Calculated properties

We ran LAK on r2SCAN geometries on an O atom (bonded to 1 In and 2 Ga; 2.92 Å from the defect) at an O vacancy holding one H (charge +1; as H on metal; the missing O was bonded to 2 In and 2 Ga; nearest metals Ga at 1.8 Å, In at 2.1 Å, Ga at 2.3 Å, In at 2.5 Å and In at 3.6 Å) in InGaZnO4 (amorphous, quench rate = 270 K/ps) (remark: such values missed their lab check; a learned potential made the glass) and found that its ¹⁷O quadrupolar coupling constant C_Q is 4.73 MHz.